Relaxed structures from a DFT study of a Ga vacancy near the interface of HfO2 on GaN(0001)

They can include metastable forms and reference structures, such as a clean host or a free molecule. Learned potentials proposed many of the starting structures, and made any amorphous part.

A periodic cell (Ga74H4Hf36N75O73, charge +1), relaxed in r2SCAN:
262
Lattice="11.4785 0 0 -0.4415 11.47 0 0.3635 -0.1144 23.3649" pbc="T T T"
N 8.904 2.59 0.027
N 6.72 0.42 0.082
N 0.572 1.612 0.12
N 5.769 3.409 0.051
N 2.551 4.009 0.123
N 10.946 4.731 0.124
N 4.863 6.405 0.14
N 10.267 7.871 0.096
N 0.991 10.257 0.131
N 1.839 7.042 0.216
N 7.011 8.638 0.223
N 4.157 9.347 0.215
N 3.645 0.994 0.316
N 7.997 5.649 0.273
N 9.326 10.93 0.319
Ga 4.361 4.584 0.735
Ga 0.55 8.44 0.748
Ga 8.833 9.074 0.726
Ga 8.478 0.844 0.798
Ga 5.381 1.642 0.835
Ga 10.688 2.918 0.769
Ga 7.541 3.796 0.769
Ga 1.228 5.272 0.833
Ga 9.82 6.113 0.833
Ga 2.789 10.605 0.768
Ga 2.231 2.222 0.889
Ga 5.839 10.087 0.856
Ga 6.627 6.859 0.969
Ga 3.548 7.623 0.954
Ga -0.34 11.407 0.965
N 7.551 3.812 2.743
N 4.419 4.577 2.728
N 8.87 9.131 2.73
N 8.445 0.757 2.754
N 5.353 1.54 2.775
N 2.247 2.253 2.819
N 10.648 3 2.757
N 1.329 5.319 2.793
N 9.753 6.101 2.788
N 0.502 8.384 2.752
N 5.803 9.97 2.806
N 2.715 10.664 2.762
N 6.639 6.854 2.867
N 3.554 7.619 2.867
N -0.393 11.419 2.867
Ga 6.683 0.276 3.428
Ga 3.589 0.977 3.408
Ga 8.876 2.534 3.406
Ga 5.771 3.33 3.39
Ga 2.669 4.053 3.421
Ga 11.054 4.793 3.429
Ga 7.995 5.578 3.439
Ga 10.205 7.89 3.402
Ga 7.115 8.665 3.424
Ga 4.036 9.415 3.43
Ga 0.959 10.144 3.432
Ga 9.291 10.911 3.41
Ga 0.475 1.754 3.453
Ga 4.865 6.33 3.456
Ga 1.78 7.092 3.468
N 5.765 3.298 5.346
N 6.66 0.231 5.372
N 3.572 0.962 5.361
N 0.459 1.753 5.394
N 8.85 2.515 5.367
N 2.673 4.04 5.368
N 11.049 4.81 5.384
N 7.971 5.579 5.391
N 4.879 6.343 5.404
N 10.194 7.881 5.382
N 7.101 8.64 5.383
N 4.016 9.38 5.388
N 0.916 10.145 5.395
N 9.287 10.918 5.366
N 1.806 7.087 5.469
Ga 8.42 0.727 6.017
Ga 5.335 1.507 5.981
Ga 2.241 2.245 5.99
Ga 10.609 3.029 6.029
Ga 7.525 3.788 6.008
Ga 4.432 4.553 5.997
Ga 9.739 6.096 6.012
Ga 6.648 6.86 6.028
Ga 0.475 8.364 6.031
Ga 8.86 9.146 6.031
Ga 5.775 9.915 6.012
Ga 2.688 10.648 6.005
Ga 11.052 11.432 5.992
Ga 1.34 5.282 6.122
Ga 3.578 7.613 6.093
N 11.465 -0.031 7.947
N 5.336 1.497 7.926
N 2.256 2.14 7.931
N 4.42 4.596 7.935
N 8.391 0.683 7.973
N 10.542 2.974 7.99
N 7.499 3.775 7.968
N 1.261 5.011 7.994
N 9.697 6.103 7.977
N 6.611 6.864 7.991
N 8.833 9.154 7.994
N 5.725 9.893 7.96
N 2.686 10.545 7.957
N 0.378 8.415 8.056
Ga 3.602 0.899 8.529
Ga 2.698 3.946 8.535
Ga 6.62 0.194 8.597
Ga 0.462 1.753 8.575
Ga 8.795 2.463 8.595
Ga 5.712 3.295 8.588
Ga 10.979 4.782 8.577
Ga 7.924 5.564 8.59
Ga 4.771 6.417 8.572
N 1.308 7.513 8.565
Ga 7.056 8.663 8.624
Ga 3.994 9.2 8.571
Ga 0.894 10.271 8.613
Ga 10.023 7.848 8.732
Ga 9.29 10.924 8.667
N 1.31 7.322 9.812
N 3.602 0.93 10.441
N 6.63 0.181 10.542
N 0.482 1.769 10.547
N 5.694 3.271 10.532
N 2.708 4.008 10.505
N 7.893 5.561 10.541
N 0.855 10.242 10.525
N 8.822 2.478 10.567
N 10.993 4.897 10.611
Ga 1.392 5.402 10.591
N 4.776 6.316 10.564
N 7.028 8.684 10.569
N 3.913 9.276 10.566
N 9.31 10.931 10.64
N 10.019 7.87 10.694
Ga 2.311 2.214 11.058
Ga 10.62 3.056 11.059
Ga 7.457 3.754 11.061
Ga 6.58 6.888 11.061
Ga 0.297 8.511 11.095
Ga 2.655 10.663 11.096
Ga 8.369 0.672 11.196
Ga 5.327 1.475 11.158
Ga 11.504 0.016 11.303
Ga 4.404 4.517 11.327
Ga 5.688 9.92 11.275
Ga 9.579 6.086 11.366
Ga 3.575 7.55 11.405
Ga 8.742 9.182 11.395
O 2.106 6.359 12.01
O 2.529 2.042 12.895
O 10.582 2.825 12.916
O 7.482 3.648 12.927
O 6.41 6.954 12.902
O 0.653 8.646 12.944
H 8.742 9.271 12.945
O 2.623 10.879 12.905
O 5.399 1.324 12.964
O 8.326 0.637 13.127
O 5.733 9.974 13.142
O 0.378 0.079 13.155
O 4.678 4.458 13.197
O 8.99 6.108 13.176
O 3.506 8.003 13.242
Hf 1.626 7.072 13.837
Hf 0.779 2.037 13.924
Hf 8.836 2.486 13.917
Hf 6.828 5.294 14.041
Hf 3.931 0.87 14.109
Hf 5.254 8.139 14.226
Hf 1.252 10.199 14.309
O 0.057 5.979 14.523
O 1.588 3.702 14.673
Hf 6.989 11.063 14.677
O 5.189 6.251 14.869
O 6.964 8.997 14.977
O 8.878 4.167 15.056
Hf 9.599 6.197 15.081
Hf 4.044 4.516 15.162
O 1.853 1.016 15.282
O 10.46 1.869 15.346
O 2.611 6.022 15.312
O 3.025 10.611 15.288
O 1.494 8.346 15.438
O 5.68 0.336 15.544
O 7.831 1.724 15.595
O 4.146 2.399 15.605
O 6.062 4.101 15.693
O 7.644 6.402 15.724
O -0.087 10.214 15.803
O 8.624 10.688 15.935
O 4.322 8.457 16.141
Hf 0.857 4.83 16.152
O 9.811 7.915 16.291
Hf 10.749 0.2 16.646
Hf 6.098 2.159 16.729
Hf 7.864 8.723 16.712
O 10.205 5.166 16.797
Hf 9.427 3.138 16.901
Hf 4.274 10.406 16.865
O 2.641 4.137 16.994
Hf 2.975 7.195 16.99
Hf 2.546 1.995 17.072
O 4.561 5.641 17.147
O 6.331 10.111 17.145
Hf 0.103 8.643 17.174
O 0.148 3.345 17.292
O 0.86 6.537 17.338
Hf 6.663 5.475 17.417
O 7.562 3.521 17.578
O 0.939 1.007 17.749
O 3.59 0.427 17.836
O 2.103 8.917 17.898
O 9.844 1.47 18.033
O 6.75 7.49 17.986
O 4.438 2.728 18.22
O 10.634 10.208 18.161
O 6.209 0.867 18.33
O 8.54 5.979 18.638
Hf 10.499 5.788 18.748
O 8.256 9.462 18.691
Hf 3.741 4.613 18.791
O 4.505 9.85 18.88
O 3.1 6.648 18.98
Hf 11.575 2.288 19.138
O 10.859 7.734 19.101
O 5.807 4.882 19.228
Hf 6.477 10.517 19.168
O 2.024 3.184 19.3
O 10.194 3.854 19.405
Hf 4.441 1.031 19.69
Hf 2.935 8.902 19.746
Hf 7.858 7.554 19.798
Hf 9.738 10.447 19.932
O 11.477 0.573 20.303
O 8.463 0.142 20.414
O 6.495 8.937 20.526
O 2.514 10.684 20.493
O 5.64 2.446 20.716
O 5.852 0.017 20.775
O 10.027 5.968 20.943
O 1.511 7.942 20.949
O 9.149 8.661 20.933
O 3.876 4.659 20.955
O 1.293 5.258 21.005
O 2.904 1.574 21.128
Hf 6.132 4.37 21.144
O 4.103 7.844 21.055
O 11.594 2.881 21.221
O 7.986 3.47 21.183
O 6.88 6.417 21.212
O 11.235 9.854 21.235
Hf 10.973 7.81 21.296
Hf 7.221 1.323 21.506
Hf 2.061 3.408 21.466
Hf 9.992 4.011 21.549
Hf 1.487 -0.056 21.604
Hf 2.726 6.44 21.574
Hf 5.782 8.031 22.131
H 8.239 5.769 22.649
H 3.985 0.975 22.664
H 9.774 10.834 22.67

A periodic cell (Ga74H4Hf36N75O73, net moment 1 μB), relaxed in r2SCAN:
262
Lattice="11.4785 0 0 -0.4415 11.47 0 0.3635 -0.1144 23.3649" pbc="T T T"
N 6.714 0.412 0.086
N 8.943 2.592 0.079
N 5.773 3.353 0.088
N 2.564 3.965 0.11
N 4.898 6.362 0.1
N 1.834 7.018 0.123
N 10.249 7.866 0.094
N 0.994 10.242 0.118
N 0.56 1.574 0.192
N 10.977 4.719 0.152
N 6.997 8.628 0.204
N 4.165 9.341 0.208
N 8.007 5.625 0.266
N 9.326 10.916 0.331
N 3.659 0.965 0.373
Ga 4.368 4.554 0.707
Ga 0.554 8.419 0.69
Ga 8.814 9.067 0.712
Ga 8.479 0.835 0.78
Ga 10.727 2.901 0.808
Ga 7.54 3.775 0.773
Ga 1.261 5.256 0.785
Ga 9.832 6.102 0.815
Ga 5.838 10.07 0.835
Ga 2.793 10.581 0.764
Ga 5.385 1.609 0.877
Ga 2.236 2.194 0.89
Ga 6.625 6.851 0.93
Ga 3.561 7.595 0.856
Ga -0.339 11.371 0.99
N 4.431 4.564 2.721
N 0.513 8.371 2.709
N 8.883 9.121 2.722
N 8.465 0.749 2.754
N 5.366 1.526 2.814
N 2.259 2.247 2.838
N 10.671 2.988 2.789
N 7.564 3.799 2.754
N 1.352 5.312 2.762
N 9.766 6.086 2.774
N 6.66 6.845 2.841
N 3.586 7.613 2.791
N 5.826 9.965 2.798
N 2.722 10.65 2.771
N -0.376 11.395 2.894
Ga 6.707 0.264 3.427
Ga 3.595 0.964 3.413
Ga 8.894 2.523 3.407
Ga 5.782 3.325 3.392
Ga 2.683 4.049 3.4
Ga 11.074 4.788 3.396
Ga 8.009 5.572 3.419
Ga 4.883 6.326 3.412
Ga 1.82 7.098 3.376
Ga 10.22 7.874 3.371
Ga 7.131 8.653 3.403
Ga 4.059 9.402 3.393
Ga 0.976 10.114 3.428
Ga 9.304 10.897 3.411
Ga 0.495 1.73 3.466
N 6.695 0.237 5.372
N 3.574 0.971 5.375
N 0.484 1.731 5.415
N 8.887 2.516 5.377
N 5.771 3.304 5.354
N 2.672 4.068 5.379
N 11.078 4.806 5.37
N 7.994 5.572 5.373
N 4.912 6.348 5.367
N 1.876 7.111 5.359
N 10.216 7.849 5.352
N 7.138 8.636 5.364
N 4.056 9.396 5.363
N 0.943 10.104 5.402
N 9.321 10.906 5.37
Ga 8.46 0.723 6.015
Ga 5.352 1.5 5.969
Ga 2.255 2.266 5.994
Ga 10.65 3.026 6.032
Ga 7.548 3.786 5.992
Ga 4.448 4.577 5.989
Ga 1.35 5.364 5.967
Ga 9.751 6.075 6.014
Ga 6.679 6.861 6.003
Ga 0.506 8.304 5.982
Ga 8.901 9.127 6.019
Ga 5.821 9.917 5.996
Ga 2.713 10.644 5.998
Ga 11.092 11.397 6.008
Ga 3.634 7.633 6.056
N 5.341 1.494 7.908
N 2.248 2.322 7.942
N 7.526 3.768 7.942
N 4.416 4.657 7.933
N 5.812 9.908 7.941
N 2.714 10.581 7.948
N 8.467 0.698 7.968
N 10.669 3.034 8.008
N 1.242 5.619 7.972
N 9.684 6.05 7.977
N 6.642 6.878 7.959
N 0.555 8.018 7.981
N 8.93 9.116 7.981
N 11.13 11.348 7.964
N 1.509 6.998 8.405
Ga 3.582 0.974 8.533
Ga 5.731 3.295 8.533
Ga 4.799 6.501 8.542
Ga 6.668 0.216 8.586
Ga 0.52 1.702 8.601
Ga 8.862 2.49 8.581
Ga 2.667 4.153 8.574
Ga 7.914 5.563 8.589
Ga 7.132 8.653 8.625
Ga 4.065 9.277 8.557
Ga 0.969 10.026 8.599
Ga 11.01 4.85 8.68
Ga 10.149 7.781 8.688
Ga 9.355 10.895 8.656
N 3.593 0.967 10.445
N 6.653 0.185 10.524
N 8.844 2.459 10.542
N 5.738 3.251 10.451
N 2.691 4.041 10.492
N 7.899 5.563 10.529
N 4.772 6.382 10.528
N 3.971 9.348 10.523
N 0.886 10.116 10.514
N 0.524 1.724 10.559
N 10.12 7.839 10.626
N 7.073 8.667 10.568
N 9.341 10.908 10.613
N 11.042 4.821 10.665
Ga 7.485 3.752 11.044
Ga 5.345 1.477 11.149
Ga 2.329 2.239 11.114
Ga 10.628 2.985 11.071
Ga 4.465 4.545 11.131
Ga 6.587 6.888 11.113
Ga 2.663 10.67 11.076
Ga 8.399 0.647 11.171
Ga 1.397 5.226 11.264
Ga 9.624 6.078 11.319
Ga 3.459 7.635 11.282
Ga 0.37 8.416 11.257
Ga 5.721 9.915 11.262
Ga 11.106 11.413 11.276
N 1.653 7.063 11.395
Ga 8.818 9.135 11.356
O 5.347 1.279 12.947
O 10.595 2.803 12.924
O 7.499 3.638 12.9
O 4.828 4.276 12.944
H 8.8 9.223 12.903
O 2.499 10.966 12.861
O 2.499 2.291 12.992
O 6.387 6.902 12.951
O 0.315 0.101 13.129
O 8.302 0.621 13.086
O 2.097 5.088 13.067
O 9.139 6.183 13.081
O 0.457 8.704 13.131
O 5.656 9.936 13.118
O 3.436 7.96 13.194
Hf 1.559 7.04 13.754
Hf 8.818 2.475 13.909
Hf 0.716 1.944 13.984
Hf 3.895 0.813 14.146
Hf 6.524 5.121 14.065
Hf 5.177 8.045 14.219
Hf 3.446 4.394 14.427
Hf 1.22 10.177 14.37
O 11.437 5.987 14.632
O 4.765 6.062 14.648
Hf 6.883 11.104 14.624
O 8.888 4.134 15.038
Hf 9.446 6.217 15.012
O 6.851 9.041 14.973
O 1.865 0.808 15.164
O 1.511 3.388 15.243
O 3.093 10.47 15.187
O 10.449 1.887 15.38
O 2.42 5.962 15.404
O 5.574 0.402 15.53
O 7.746 1.718 15.512
O 3.998 2.512 15.459
O 1.46 8.279 15.466
O 7.436 6.357 15.569
O 6.009 4.108 15.733
O 11.318 10.187 15.824
O 8.557 10.763 15.874
O 4.322 8.415 16.145
O 9.697 7.963 16.223
Hf 0.708 4.978 16.285
Hf 10.714 0.212 16.681
Hf 5.994 2.242 16.671
Hf 7.852 8.883 16.662
O 9.976 5.271 16.822
Hf 9.36 3.169 16.896
Hf 4.208 10.431 16.858
Hf 2.52 2.24 17.025
Hf 2.97 7.183 16.963
O 6.255 10.197 17.137
Hf 0.006 8.611 17.164
O 2.447 4.376 17.334
O 4.657 5.886 17.295
Hf 6.677 5.491 17.398
O 0.696 6.602 17.511
O 0.839 1.247 17.552
O 7.522 3.478 17.56
O 11.387 3.676 17.64
O 3.542 0.537 17.714
O 6.915 7.529 17.903
O 2.044 8.931 17.86
O 9.801 1.475 18.047
O 4.433 2.86 18.093
O 10.643 10.229 18.204
O 6.103 0.935 18.334
O 8.213 9.604 18.671
Hf 3.826 4.771 18.777
Hf 10.416 5.624 18.837
O 8.434 5.807 18.792
O 4.435 9.858 18.851
O 3.063 6.754 19.05
O 10.399 7.659 19.126
Hf 11.528 2.292 19.191
O 5.871 4.887 19.241
Hf 6.388 10.594 19.163
O 2.148 2.751 19.32
Hf 4.327 1.184 19.603
O 10.056 3.733 19.644
Hf 7.951 7.601 19.694
Hf 2.861 8.95 19.701
Hf 9.651 10.509 19.956
O 11.412 0.594 20.318
O 8.36 0.203 20.436
O 6.456 8.94 20.431
O 2.342 10.73 20.362
O 5.71 0.09 20.739
O 5.544 2.539 20.683
O 1.345 5.143 20.707
O 1.343 7.923 20.832
O 3.894 4.733 20.946
O 9.039 8.774 21.01
Hf 6.148 4.443 21.141
O 10.062 5.912 21.072
O 4.006 7.934 21.117
O 6.914 6.48 21.164
O 2.953 1.502 21.337
O 11.682 2.88 21.294
O 7.923 3.446 21.279
Hf 10.834 7.849 21.287
O 11.164 9.887 21.253
Hf 2.15 3.366 21.407
Hf 2.621 6.462 21.395
Hf 7.083 1.364 21.502
Hf 1.442 -0.038 21.616
Hf 9.983 3.944 21.665
Hf 5.795 8.032 22.031
H 8.265 5.747 22.639
H 3.979 0.955 22.718
H 9.8 10.804 22.685

A periodic cell (Ga74H4Hf36N75O73, net moment 1 μB), relaxed in r2SCAN:
262
Lattice="11.4785 0 0 -0.4415 11.47 0 0.3635 -0.1144 23.3649" pbc="T T T"
N 6.707 0.396 0.088
N 8.928 2.576 0.076
N 5.772 3.34 0.087
N 2.56 3.952 0.095
N 4.891 6.352 0.106
N 1.826 7.006 0.123
N 10.241 7.855 0.099
N 0.987 10.229 0.114
N 0.547 1.556 0.181
N 10.959 4.708 0.151
N 6.989 8.613 0.215
N 4.159 9.322 0.216
N 7.999 5.619 0.28
N 9.313 10.898 0.334
N 3.655 0.952 0.357
Ga 4.363 4.54 0.702
Ga 0.548 8.408 0.69
Ga 8.805 9.051 0.723
Ga 8.469 0.819 0.783
Ga 10.715 2.884 0.799
Ga 7.535 3.766 0.778
Ga 1.25 5.237 0.767
Ga 9.824 6.094 0.828
Ga 5.831 10.057 0.841
Ga 2.788 10.569 0.751
Ga 5.38 1.596 0.874
Ga 2.228 2.178 0.868
Ga 6.613 6.839 0.944
Ga 3.551 7.579 0.867
Ga -0.351 11.353 0.981
N 4.425 4.551 2.717
N 1.337 5.276 2.737
N 0.505 8.358 2.708
N 8.871 9.101 2.735
N 8.453 0.731 2.756
N 5.365 1.516 2.809
N 2.25 2.225 2.815
N 10.657 2.969 2.782
N 7.559 3.794 2.76
N 9.764 6.077 2.793
N 3.557 7.591 2.809
N 5.815 9.947 2.803
N 2.719 10.643 2.751
N 6.645 6.83 2.857
N -0.39 11.377 2.882
Ga 6.695 0.246 3.431
Ga 3.593 0.954 3.396
Ga 0.487 1.713 3.448
Ga 8.881 2.506 3.405
Ga 5.777 3.314 3.391
Ga 2.675 4.025 3.379
Ga 11.07 4.764 3.395
Ga 8.003 5.566 3.435
Ga 4.866 6.309 3.425
Ga 1.777 7.049 3.368
Ga 10.22 7.869 3.387
Ga 7.118 8.638 3.418
Ga 4.042 9.393 3.388
Ga 0.976 10.11 3.41
Ga 9.293 10.881 3.411
N 3.588 0.966 5.35
N 2.679 4.017 5.348
N 1.783 7.008 5.348
N 6.677 0.211 5.378
N 0.475 1.712 5.393
N 8.866 2.494 5.373
N 5.774 3.302 5.354
N 11.067 4.766 5.374
N 7.992 5.579 5.396
N 4.868 6.344 5.389
N 10.235 7.856 5.379
N 7.123 8.621 5.384
N 4.024 9.377 5.355
N 0.956 10.118 5.373
N 9.308 10.888 5.37
Ga 8.442 0.7 6.015
Ga 5.353 1.497 5.967
Ga 2.25 2.224 5.976
Ga 10.629 2.985 6.023
Ga 7.548 3.783 5.995
Ga 4.432 4.556 5.99
Ga 1.345 5.239 6.042
Ga 9.774 6.072 6.01
Ga 6.641 6.849 6.019
Ga 3.511 7.612 5.951
Ga 0.539 8.33 5.979
Ga 8.893 9.111 6.032
Ga 5.787 9.89 6.002
Ga 2.715 10.661 5.996
Ga 11.082 11.384 5.99
N 5.366 1.503 7.907
N 2.235 2.247 7.918
N 7.537 3.79 7.946
N 4.354 4.592 7.934
N 3.25 7.701 7.944
N 2.719 10.714 7.944
N 11.093 11.366 7.946
N 8.447 0.675 7.968
N 10.635 2.981 7.988
N 9.82 6.055 7.974
N 6.569 6.857 7.984
N 0.815 8.273 7.971
N 8.95 9.076 7.993
N 5.769 9.87 7.957
N 1.896 7.401 8.421
Ga 3.603 1.03 8.547
Ga 5.734 3.297 8.536
Ga 2.539 4.084 8.502
Ga 6.66 0.2 8.588
Ga 0.5 1.689 8.587
Ga 8.849 2.477 8.579
Ga 11.183 4.775 8.592
Ga 7.973 5.583 8.578
Ga 4.738 6.366 8.626
Ga 7.121 8.629 8.639
Ga 3.992 9.441 8.632
Ga 0.989 10.172 8.602
Ga 10.295 7.802 8.674
Ga 9.344 10.879 8.653
N 6.663 0.194 10.528
N 3.615 1.005 10.464
N 0.531 1.735 10.549
N 8.856 2.469 10.539
N 5.759 3.269 10.455
N 2.693 4.052 10.453
N 7.941 5.585 10.514
N 0.909 10.172 10.521
N 11.091 4.829 10.607
N 4.785 6.38 10.575
N 10.178 7.867 10.601
N 7.085 8.67 10.579
N 3.981 9.392 10.573
N 9.351 10.916 10.609
Ga 7.509 3.776 11.032
Ga 2.33 2.264 11.114
Ga 10.645 3.006 11.05
Ga 4.46 4.535 11.137
Ga 6.614 6.887 11.127
Ga 2.676 10.719 11.111
Ga 8.412 0.657 11.167
Ga 5.366 1.496 11.168
Ga 1.424 5.254 11.234
Ga 11.55 -0.033 11.283
Ga 9.684 6.096 11.272
Ga 3.482 7.663 11.309
Ga 0.412 8.458 11.251
Ga 8.848 9.137 11.341
Ga 5.741 9.931 11.282
N 1.678 7.091 11.403
O 10.606 2.828 12.908
O 7.508 3.659 12.888
O 4.821 4.255 12.95
H 8.839 9.209 12.889
O 2.502 11.003 12.887
O 5.371 1.278 12.967
O 2.505 2.324 12.996
O 9.226 6.214 13.042
O 6.418 6.893 12.965
O 0.315 0.122 13.135
O 8.317 0.629 13.082
O 2.099 5.108 13.052
O 0.483 8.734 13.126
O 5.68 9.944 13.135
O 3.458 7.979 13.214
Hf 1.565 7.058 13.752
Hf 8.828 2.489 13.893
Hf 0.719 1.963 13.981
Hf 6.505 5.104 14.074
Hf 3.908 0.832 14.167
Hf 5.203 8.04 14.234
Hf 3.421 4.395 14.418
Hf 1.229 10.198 14.381
O 11.449 6.009 14.639
O 4.759 6.058 14.641
Hf 6.886 11.119 14.618
O 8.898 4.15 15.02
Hf 9.449 6.231 14.983
O 6.865 9.052 14.986
O 1.869 0.831 15.169
O 1.509 3.409 15.241
O 3.097 10.491 15.204
O 10.453 1.902 15.369
O 2.422 5.976 15.402
O 5.585 0.412 15.546
O 7.75 1.739 15.498
O 3.999 2.526 15.468
O 1.465 8.296 15.469
O 7.437 6.354 15.553
O 6.014 4.113 15.754
O 11.318 10.201 15.822
O 8.557 10.785 15.878
O 4.331 8.425 16.146
O 9.702 7.974 16.214
Hf 0.709 4.997 16.287
Hf 10.717 0.228 16.679
Hf 6.006 2.249 16.686
Hf 7.868 8.905 16.671
O 9.975 5.289 16.812
Hf 9.366 3.185 16.88
Hf 4.215 10.437 16.869
Hf 2.524 2.251 17.033
Hf 2.974 7.194 16.962
Hf 0.007 8.622 17.157
O 6.259 10.2 17.154
O 2.455 4.39 17.329
O 4.67 5.907 17.297
Hf 6.691 5.502 17.396
O 0.698 6.618 17.515
O 0.838 1.26 17.551
O 7.536 3.483 17.562
O 11.384 3.693 17.64
O 3.545 0.546 17.723
O 6.933 7.537 17.898
O 2.052 8.944 17.858
O 9.801 1.492 18.038
O 4.435 2.865 18.101
O 10.638 10.236 18.199
O 6.112 0.943 18.345
O 8.215 9.612 18.684
Hf 3.837 4.784 18.769
Hf 10.412 5.63 18.832
O 8.433 5.808 18.794
O 4.435 9.872 18.865
O 3.061 6.76 19.047
O 10.389 7.665 19.131
Hf 11.521 2.301 19.189
O 5.879 4.889 19.236
Hf 6.392 10.598 19.176
O 2.134 2.77 19.311
Hf 4.335 1.181 19.61
O 10.058 3.744 19.646
Hf 7.955 7.604 19.699
Hf 2.86 8.953 19.703
Hf 9.653 10.513 19.96
O 11.416 0.597 20.309
O 8.366 0.21 20.445
O 6.456 8.938 20.437
O 2.343 10.73 20.372
O 5.548 2.541 20.687
O 1.329 5.154 20.718
O 5.716 0.094 20.75
O 1.34 7.93 20.833
O 3.889 4.74 20.935
O 9.037 8.777 21.02
Hf 6.149 4.446 21.136
O 10.05 5.919 21.075
O 4.005 7.934 21.118
O 6.913 6.479 21.168
O 2.951 1.509 21.324
O 11.68 2.882 21.294
O 7.924 3.455 21.28
Hf 10.83 7.849 21.291
O 11.16 9.891 21.256
Hf 2.148 3.372 21.387
Hf 2.615 6.465 21.394
Hf 7.088 1.372 21.514
Hf 1.436 -0.033 21.616
Hf 9.982 3.951 21.665
Hf 5.792 8.025 22.035
H 3.986 0.943 22.703
H 8.261 5.744 22.653
H 9.781 10.778 22.687
